Calculated properties

PBE+D3(BJ) predicts that ordered WS1.5Te0.5 in Pmc2_1 (uniaxial strain ε = -3.6% along [100]) (remark: doubtful) has a mean electron effective mass of 0.47 m_e.

LDA gives O4SbY in I4_1/amd a mean electron effective mass of 0.39 m_e.

r²SCAN predicts that Ga3In2N8Sb3 in Pm (lattice parameters set to In2Ga3Al3N8 values) (remark: doubtful: the gap is so narrow that the bands may be inverted) has a mean electron effective mass of 0.58 m_e.

PBEsol+SOC predicts that ordered Ba0.5Sr0.5F2 in P4/mmm has a mean electron effective mass of 0.53 m_e.